Computed values

Compound, Space group, Functional, Remark, Formation energy [eV atom⁻¹]
ordered Sn0.5Ge2.5Nb2, "R3m, #160", AM05, doubtful: it includes the strain energy of another functional's geometry, 0.05